Calculated properties

- adsorbed InCl$_3$ on clean NiAl(110), coverage 1.08 per nm², intact: r2SCAN+rVV10 shortest bond from adsorbate In to surface Ni 2.45 Å, shortest bond from adsorbate Cl to surface Al 2.32 Å, largest Δr(In–Cl) upon adsorption 0.339 Å